Computed values

tritin tetroxide (Sn3O4) [Pbam]
functional: r²SCAN
one-dimensional rms displacement of Sn atoms at 298 K: 0.094 Å
one-dimensional rms displacement of O atoms at 298 K: 0.101 Å

K3NpO4(OH)2·2H2O [P2_1/c]
functional: r²SCAN
one-dimensional rms displacement of K atoms at 298 K: 0.140 Å
one-dimensional rms displacement of Np atoms at 298 K: 0.097 Å
one-dimensional rms displacement of O atoms at 298 K: 0.137 Å
one-dimensional rms displacement of H atoms at 298 K: 0.171 Å

Ca3 In1 Na3 P4 [P6_3mc]
functional: r²SCAN
one-dimensional rms displacement of Na atoms at 298 K: 0.167 Å
one-dimensional rms displacement of Ca atoms at 298 K: 0.126 Å
one-dimensional rms displacement of In atoms at 298 K: 0.099 Å
one-dimensional rms displacement of P atoms at 298 K: 0.117 Å

K2 O2 Sn1 [P2_12_12_1]
functional: r²SCAN
one-dimensional rms displacement of K atoms at 298 K: 0.144 Å
one-dimensional rms displacement of Sn atoms at 298 K: 0.109 Å
one-dimensional rms displacement of O atoms at 298 K: 0.127 Å

Na1 Nd1 O8 S2 [P-1]
functional: r²SCAN
one-dimensional rms displacement of Na atoms at 298 K: 0.149 Å
one-dimensional rms displacement of Nd atoms at 298 K: 0.076 Å
one-dimensional rms displacement of S atoms at 298 K: 0.082 Å
one-dimensional rms displacement of O atoms at 298 K: 0.111 Å

Co1 Mg6 O8 Zn1 [P4/mmm]
functional: r2SCAN+U
one-dimensional rms displacement of Mg atoms at 298 K: 0.065 Å
one-dimensional rms displacement of Zn atoms at 298 K: 0.068 Å
one-dimensional rms displacement of Co atoms at 298 K: 0.061 Å
one-dimensional rms displacement of O atoms at 298 K: 0.065 Å

Al1 Ni2 Sb1 Ti2 [I-42d]
functional: r²SCAN
one-dimensional rms displacement of Ti atoms at 298 K: 0.066 Å
one-dimensional rms displacement of Ni atoms at 298 K: 0.065 Å
one-dimensional rms displacement of Al atoms at 298 K: 0.071 Å
one-dimensional rms displacement of Sb atoms at 298 K: 0.062 Å

LiDyS2 [R-3m]
functional: r²SCAN
one-dimensional rms displacement of Li atoms at 298 K: 0.194 Å
one-dimensional rms displacement of Dy atoms at 298 K: 0.088 Å
one-dimensional rms displacement of S atoms at 298 K: 0.090 Å

Mn2Pd3O8 [C2/m]
functional: r2SCAN+U
one-dimensional rms displacement of Mn atoms at 298 K: 0.085 Å
one-dimensional rms displacement of Pd atoms at 298 K: 0.066 Å
one-dimensional rms displacement of O atoms at 298 K: 0.084 Å

C8H10O8P2U [P2_1/c]
functional: r2SCAN+rVV10
one-dimensional rms displacement of U atoms at 298 K: 0.106 Å
one-dimensional rms displacement of H atoms at 298 K: 0.199 Å
one-dimensional rms displacement of C atoms at 298 K: 0.133 Å
one-dimensional rms displacement of P atoms at 298 K: 0.118 Å
one-dimensional rms displacement of O atoms at 298 K: 0.150 Å

perovskite potassium nickel trifluoride [Pm-3m]
functional: r2SCAN+U
one-dimensional rms displacement of K atoms at 298 K: 0.112 Å
one-dimensional rms displacement of Ni atoms at 298 K: 0.069 Å
one-dimensional rms displacement of F atoms at 298 K: 0.111 Å

La3BiO7 [Cmcm]
functional: r²SCAN
one-dimensional rms displacement of La atoms at 298 K: 0.079 Å
one-dimensional rms displacement of Bi atoms at 298 K: 0.060 Å
one-dimensional rms displacement of O atoms at 298 K: 0.109 Å